Simulation summary

Formula, System, Functional, Remark, Result
"methyl-terminated amorphous SiO2 with residual OH (2.8 Si-CH3 and 1.4 OH per nm²), a model of SiOCH", "pentakis(dimethylamido)tantalum adsorbed, 1.45 nm² periodic slab model", transition-state theory on HSE06-D3(BJ)//r2SCAN+rVV10, not checked against measurements; one patch of a glass that a learned potential made; the slab may have a lower form, Arrhenius activation energy of molecular desorption at 250 °C 0.93 eV; log10 k_des (k_des in s⁻¹) for desorption of the intact molecule at 150 °C 8.6; log10 k_des (k_des in s⁻¹) for desorption of the intact molecule at 250 °C 10.7; log10 k_des (k_des in s⁻¹) for desorption of the intact molecule at 350 °C 12.1; log10 k_des (k_des in s⁻¹) for desorption of the intact molecule at 450 °C 13.1
"NH2/NH-terminated amorphous Si3N4 (4.3 NH2/nm², 4.3 NH/nm²)", "trimethylaluminium adsorbed, 1.16 nm² periodic slab model", transition-state theory on r2SCAN+rVV10, not checked against measurements; one patch of a glass that a learned potential made; the slab has a lower form, Arrhenius activation energy of molecular desorption at 250 °C 1.53 eV; log10 of the pre-exponential factor for molecular desorption in s⁻¹ at 250 °C 18.9; log10 k_des (k_des in s⁻¹) for desorption of the intact molecule at 150 °C 0.6; log10 k_des (k_des in s⁻¹) for desorption of the intact molecule at 250 °C 4.1; log10 k_des (k_des in s⁻¹) for desorption of the intact molecule at 350 °C 6.5; log10 k_des (k_des in s⁻¹) for desorption of the intact molecule at 450 °C 8.2
"W (110), bare", "ZrCl4 adsorbed on a full inhibitor layer of aniline (bound by aniline → C6H6N* + ½ H2; 2.0 per nm²), 1.48 nm² periodic slab model", transition-state theory on r2SCAN+rVV10, not checked against measurements; the reference layer relaxed to a lower form; with estimated vibrations, Arrhenius activation energy of molecular desorption at 250 °C 2.31 eV; log10 of the pre-exponential factor for molecular desorption in s⁻¹ at 250 °C 17.7; log10 k_des (k_des in s⁻¹) for desorption of the intact molecule at 150 °C -9.9; log10 k_des (k_des in s⁻¹) for desorption of the intact molecule at 250 °C -4.6; log10 k_des (k_des in s⁻¹) for desorption of the intact molecule at 350 °C -1.0
"Ru (0001), bare", "(1-ethyl-1,4-cyclohexadiene)(ethylbenzene)ruthenium adsorbed on a full inhibitor layer of butylphosphonic acid (bound by BuPO3H2 → PC4H10O3* + ½ H2; 5.7 per nm²), 1.57 nm² periodic slab model", transition-state theory on r2SCAN+rVV10, not checked against measurements; crowded by its periodic images; the reference layer relaxed to a lower form; with estimated vibrations, Arrhenius activation energy of molecular desorption at 250 °C 0.63 eV; log10 of the pre-exponential factor for molecular desorption in s⁻¹ at 250 °C 19.1; log10 k_des (k_des in s⁻¹) for desorption of the intact molecule at 150 °C 11.5; log10 k_des (k_des in s⁻¹) for desorption of the intact molecule at 250 °C 13.0